Calculated properties

r²SCAN+rVV10 predicts that BiY4PSe2 (space group P2/m, no. 10) has a shear modulus of elasticity of 48.7 GPa, an elastic modulus (E) of 121 GPa, a transverse contraction ratio of 0.24, a volumetric mass density of 6.18 g/cm³, an incompressibility K of 77.9 GPa and a universal anisotropy index A^U of 0.90.

r²SCAN+rVV10 gives SnNaSb (space group P6_3mc, no. 186) a shear modulus of elasticity of 16.3 GPa, an elastic modulus (E) of 40.6 GPa, a transverse contraction ratio of 0.25, a volumetric mass density of 4.68 g/cm³, an incompressibility K of 25.3 GPa and a universal anisotropy index A^U of 0.65.

r²SCAN gives PdCaAs (space group P-6m2, no. 187) a shear modulus of elasticity of 31.6 GPa, an elastic modulus (E) of 83.1 GPa, a transverse contraction ratio of 0.31, a volumetric mass density of 5.78 g/cm³, an incompressibility K of 64.2 GPa and a universal anisotropy index A^U of 0.67.

r²SCAN predicts that Zn2LaAs2 (space group P-3m1, no. 164) has a shear modulus of elasticity of 32.3 GPa, an elastic modulus (E) of 84.6 GPa, a transverse contraction ratio of 0.31, a volumetric mass density of 6.33 g/cm³, an incompressibility K of 73.5 GPa and a universal anisotropy index A^U of 0.88.

r²SCAN gives AuPtV6 (space group Pm-3, no. 200) a shear modulus of elasticity of 101 GPa, an elastic modulus (E) of 255 GPa, a transverse contraction ratio of 0.27, a volumetric mass density of 10.2 g/cm³, an incompressibility K of 183 GPa and a universal anisotropy index A^U of 0.41.

r²SCAN predicts that Sr2Ni3PtGe4 (space group P-4m2) has a shear modulus of elasticity of 41.0 GPa, an elastic modulus (E) of 108 GPa, a transverse contraction ratio of 0.31, a volumetric mass density of 7.82 g/cm³, an incompressibility K of 95.7 GPa and a universal anisotropy index A^U of 1.2.

r²SCAN+rVV10 gives C4H7CuNO5 (space group P2_1/c, no. 14) a shear modulus of elasticity of 11.0 GPa, an elastic modulus (E) of 28.7 GPa, a transverse contraction ratio of 0.30, a volumetric mass density of 2.18 g/cm³, an incompressibility K of 24.0 GPa and a universal anisotropy index A^U of 2.0.

r²SCAN gives Ga4Ni2CoY (space group R-3m, no. 166) a shear modulus of elasticity of 57.3 GPa, an elastic modulus (E) of 148 GPa, a transverse contraction ratio of 0.29, a volumetric mass density of 7.51 g/cm³, an incompressibility K of 114 GPa and a universal anisotropy index A^U of 1.9.

r²SCAN gives Zn2Pt (space group Cmcm, no. 63) a shear modulus of elasticity of 57.7 GPa, an elastic modulus (E) of 154 GPa, a transverse contraction ratio of 0.34, a volumetric mass density of 12.8 g/cm³, an incompressibility K of 156 GPa and a universal anisotropy index A^U of 0.85.

r²SCAN+rVV10 predicts that Ca3PI3 (space group I4132) has a shear modulus of elasticity of 19.4 GPa, an elastic modulus (E) of 47.1 GPa, a transverse contraction ratio of 0.22, a volumetric mass density of 3.83 g/cm³, an incompressibility K of 27.6 GPa and a universal anisotropy index A^U of 0.16.

r²SCAN predicts that FeMn2Ti3 (space group P4/mmm, no. 123) has a shear modulus of elasticity of 67.2 GPa, an elastic modulus (E) of 151 GPa, a transverse contraction ratio of 0.12, a volumetric mass density of 6.31 g/cm³, an incompressibility K of 67.2 GPa and a universal anisotropy index A^U of 0.11.

r²SCAN predicts that DyRhZn (space group Pnma) has a shear modulus of elasticity of 33.3 GPa, an elastic modulus (E) of 90.8 GPa, a transverse contraction ratio of 0.37, a volumetric mass density of 9.93 g/cm³, an incompressibility K of 112 GPa and a universal anisotropy index A^U of 0.72.